Simulation summary

With a mean-field microkinetic model on r²SCAN+rVV10//rev-vdW-DF2 (worse than guessing on published processes), we obtain for thermal ALD of TiSi onto the Si-terminated TiSi(210) substrate (b < c < a axis convention) with a Ti(C₆H₆)₂ → SiHCl₃ → H₂ cycle (doses: 10 Pa for 2 s then 100 Pa for 10 s then 100 Pa for 10 s, with 5 s purges) (remark: this model missed its lab check; the model has no sink for the precursor's carbon, so any that stays limits growth; some by-products' volatility is assumed; no growth of TiSi, with solid TiC favoured; that may be false, as this functional puts deposition too far uphill) a net Si growth per cycle (100 °C) of 0.00 atoms/nm², a net Ti growth per cycle (100 °C) of 0.00 atoms/nm², a net Si growth per cycle (200 °C) of 0.00 atoms/nm², a net Ti growth per cycle (200 °C) of 0.00 atoms/nm², a net Si growth per cycle (300 °C) of 0.00 atoms/nm² and a net Ti growth per cycle (300 °C) of 0.00 atoms/nm².
With a mean-field microkinetic model on r²SCAN+rVV10//rev-vdW-DF2 (worse than guessing on published processes), we obtain for thermal ALD of Ti5Si3 on Si/Ti-terminated Ti5Si3(0001) from Ti(CH3)Cl3, then SiH3CH3 (doses: 10 Pa for 2 s then 100 Pa for 10 s, with 5 s purges) (remark: this model missed its lab check; growth from the precursor alone may be false; the model has no sink for the precursor's carbon, so any that stays limits growth; saturation is unsure, as dense layers rebuild the surface; no growth of Ti5Si3, with solid TiC favoured; that may be false, as this functional puts deposition too far uphill; the outcome rests on a by-product's vapour pressure, which is very unsure) a net Si growth per cycle (200 °C) of 0.00 atoms/nm² and a net Ti growth per cycle (200 °C) of 0.00 atoms/nm².
Calculations on thermal ALD of TiSi₂ with Ti(C₆H₆)₂ precursor followed by Si₂H₆ co-reactant on TiSi₂(021) (C49 phase, Si termination, a < c < b) (doses: 10 Pa for 2 s then 100 Pa for 10 s, with 5 s purges) with a mean-field microkinetic model on RPBE//rev-vdW-DF2 (worse than guessing on published processes) (remark: this model missed its lab check; growth from the precursor alone may be false; the model has no sink for the precursor's carbon, so any that stays limits growth; no growth of TiSi2; that may be false, as this functional puts deposition too far uphill) yield a net Si growth per cycle (100 °C) of 0.00 atoms/nm², a net Ti growth per cycle (100 °C) of 0.00 atoms/nm², a net Si growth per cycle (200 °C) of 0.00 atoms/nm², a net Ti growth per cycle (200 °C) of 0.00 atoms/nm², a net Si growth per cycle (300 °C) of 0.0071 atoms/nm² and a net Ti growth per cycle (300 °C) of 0.00 atoms/nm².